Simulation summary

r2SCAN meta-GGA gives O at the [0001]-tilt Σ7 (21-30) symmetric grain boundary in hcp Ru (interstitial solute, 1.64×10¹⁴ atoms/cm²) a minimum O-Ru distance of 1.98 Å, a Q_Bader of solute O of -1.00 e and a change in grain boundary normal expansion with respect to the clean boundary of 0.07 Å.